DFT results

Task: estimate the DFT (r2SCAN) result for cubic AgSnBi (F-43m).
Answer: E_form 0.1 eV per atom

Q: What does DFT (r2SCAN) give for rhombohedral SbRuF6 (R-3)?
A: The density ρ is 4.716 g/cm³, the mean NN distance is 2.028 Å, the lattice parameter along the a axis is 5.297 Å, the lattice parameter c is 14.64 Å and the average Ru-site bond length (6 nearest neighbors) is 2.003 Å.

Task: estimate the GW (G₀W₀@r2SCAN) result for Sc8Se7S5 (C2).
Answer: theoretical smallest direct gap 2.111 eV

Task: estimate the DFT (PBEsol) result for orthorhombic Hf3TaCN3 (Immm).
Answer: cell volume per atom 11 A^3/atom

Task: estimate the DFT-LDA result for rhombohedral InGaP2 (R3m).
Answer: cell volume per atom 22 A^3/atom

Task: estimate the hybrid DFT (HSE06) result for hexagonal SnZnSeTe (P6_3mc).
Answer: theoretical E_g 1.0 eV

Q: What does GLLB-SC give for half-Heusler HfPtGe (F-43m)?
A: The electron effective mass m* is 0.85 m_e.

Task: estimate the DFT (r2SCAN) result for orthorhombic CoBiS (Pmn2_1) (+2.25% biaxial strain in (010), no Poisson relaxation).
Answer: DOS within ~0.2 eV of E_F 0.254 states/eV per atom, elastic strain energy 13.39 meV atom⁻¹ and half-trace of the in-plane stress tensor (compression negative) 4.982 GPa

Q: What does DFT (r2SCAN) give for cubic HfNiCuIn (F-43m)?
A: The E_form is -0.3 eV per atom.

Q: What does PET-OMat-S (machine-learned potential) give for AgCuZnGeSe4 (I-4)?
A: The polycrystalline shear modulus in the Voigt-Reuss-Hill approximation is 22.07 GPa, the modulus of elasticity (Hill average) is 58.36 GPa, the c11 is 73.19 GPa, the c12 is 44.28 GPa, the c13 is 46.02 GPa and the c33 is 72.61 GPa.

Q: What does DFT (PBEsol) give for HfZr3Pt2 (P4mm)?
A: The cell volume per atom is 19 A^3/atom.

Task: estimate the DFT (PBEsol) result for IrPtGe (P-62m).
Answer: E_form -0.2 eV per atom

Task: estimate the DFT-LDA result for monoclinic W2OF8 (C2/m) (+3.6% biaxial strain parallel to (001)).
Answer: DOS within ~0.4 eV of E_F 0.493 states/eV per atom, elastic strain energy 4.057 meV atom⁻¹ and half-trace of the in-plane stress tensor (compression negative) 1.169 GPa

Q: What does HISS give for Nb4CN (I-4m2)?
A: The theoretical E_g is 0.0 eV.

Q: What does DFT (r2SCAN) give for tetragonal Ba2Pb2As2O (I4/mmm) (remark: doubtful)?
A: The lowest q = 0 optical phonon frequency ν_opt (minus sign if imaginary) is -111.4 cm-1.

Task: estimate the DFT (r2SCAN) result for Ba2IrZnO6 (Fm-3m) (+2% biaxial strain in the (001) plane, other dimensions held) (remark: not the ground state).
Answer: magnetic moment 0.3 μB/atom

Q: What does SOGGA give for cubic Sr2AuP (Fm-3m) (remark: doubtful)?
A: The mean clamped-ion dielectric constant is 24.70 and the long-wavelength index of refraction (isotropic average) is 4.970.

Task: estimate the DFT (PBEsol) result for GaAl2BAs4 (Pmm2).
Answer: theoretical smallest direct gap 0.674 eV

Task: estimate the DFT (PBEsol) result for ZnSnSSe (Cm).
Answer: density ρ 4.711 g/cm³, mean NN distance 2.431 Å, lattice parameter along the a axis 14.40 Å, lattice parameter b 3.838 Å, lattice parameter c 8.912 Å and lattice parameter β (conventional cell) 122.3 degrees

Task: estimate the hybrid DFT (HSE06) result for Tl2MoCl6 (Fm-3m).
Answer: magnetic moment 0.2 μB/atom

Task: estimate the r2SCAN+D4 result for tetragonal RbMgTlF4 (I4mm) (-2.4% biaxial strain parallel to (001)) (remark: without LO-TO splitting).
Answer: maximum zone-center phonon frequency (no LO-TO splitting) 525 cm-1

Task: estimate the DFT (r2SCAN) result for tetragonal Y2O2ClI (P4mm).
Answer: density ρ 4.812 g/cm³, mean NN distance 2.560 Å, lattice parameter along the a axis 3.871 Å, lattice parameter c 8.572 Å and average Y-site bond length (4 nearest neighbors) 2.233 Å

Task: estimate the PET-OMat-S (machine-learned potential) result for tetragonal VNi6Sn (P4/mmm).
Answer: lowest q = 0 optical phonon frequency ν_opt (minus sign if imaginary) 115.6 cm-1

Q: What does SevenNet-l3i5 (machine-learned potential) give for orthorhombic Mg2NiN2 (Fmmm)?
A: The E_form is -0.4 eV per atom.